Simulation summary

Crystal & Space group & Functional & Bulk modulus B [GPa] \\
\hline
Br$_{6}$I$_{8}$Pt$_{7}$ & P1, triclinic & r2SCAN & 9 \\
S$_{2}$Sb & C2/m, monoclinic & r2SCAN+rVV10 & 32 \\
ordered Hg$_{0.5}$Cd$_{0.25}$Zn$_{0.25}$Br$_{2}$ & R3m, rhombohedral & r2SCAN+rVV10 & 22 \\
GeSiB5 & C2/m & r2SCAN+rVV10 & 163 \\
KTlTe & Pnma & r2SCAN+rVV10 & 15 \\
GaO$_{4}$V & Cc, monoclinic & r2SCAN & 17 \\
B$_{4}$ScTa & Pbam, orthorhombic & r2SCAN & 225 \\
IInS & R3m, rhombohedral & r2SCAN+rVV10 & 28 \\